DFT results

NbSe2ICl (space group P-1) was studied in r2SCAN+rVV10, where its conduction-band effective mass at 19° to the b direction equals 0.60 m₀, its m_e* at 5° from the (100) plane normal equals 2.6 m₀ and its electron effective mass m_e* at 4° from c equals 4.5 m₀.
AgNi2AsO6 (space group R3) was studied in r2SCAN+U, where its electron effective mass equals 8.80 m₀.
CaN2 (space group I4/mmm) was studied in r²SCAN, where its real part of the dielectric function at 633 nm equals -10 and its absorptive part ε_2 of the complex permittivity for 633 nm light equals 10.
TlAlP2O7 (space group P21/c) was studied in r²SCAN, where its avg. Bader charge (Tl) equals 0.85 e, its avg. Bader charge (Al) equals 2.63 e, its avg. Bader charge (P) equals 3.90 e and its avg. Bader charge (O) equals -1.61 e.
Within r2SCAN+rVV10, La6BiAs2S3 (space group C2/m) is found to have a S 3p-band center vs. E_F (occupied states) of -4.48 eV.
Ag2ReBr6 (space group R-3) was studied in r2SCAN+rVV10 shifted to the HSE06 gap, where its zero-frequency electronic refractive index equals 2.27, its optical dielectric constant equals 5.13, its real refractive index (589 nm) equals 2.49, its Δn(λ → ∞) equals 0.132, its optical anisotropy Δn (589 nm) equals 0.236 and its threshold energy for direct absorption of 1 per micrometer equals 2.40 eV.
Within r²SCAN, EuMn2P2 (space group P-3m1) is found to have a V/N of 19.9 Å³/atom.
Within r²SCAN, YNi5Ge2 (space group Immm) is found to have a width of the energy range where the principal components of Re ε differ in sign of 0.00 eV and an average interband ε₂ between 800 and 2500 nm of 48.